Calculated properties

Q: What does HSE06 give for the Ga_Zr–Hf_Zr center in monoclinic zirconia (charge 0, spin 1/2, about C1 symmetry, nucleus: O with 1 Ga at 1.91 Å and 2 Zr at 2.03 to 2.15 Å, 2.74 Å from the atom with the most spin) (remark: a lower, rearranged state exists)?
A: The principal component of A(¹⁷O) with the smallest absolute value is -0.02 MHz, the ¹⁷O principal hyperfine coupling constant (middle by magnitude) is 0.17 MHz, the oxygen-17 hyperfine interaction tensor eigenvalue farthest from zero is -10.3 MHz and the core spin-polarisation contribution to A_iso(¹⁷O) is 2.56 MHz.